vdW-DF3-opt1 run on tetragonal iron disilicide, +2% uniaxial strain along [001] finished: lowest optical phonon frequency at Γ (imaginary shown as negative) = 221.5 cm^-1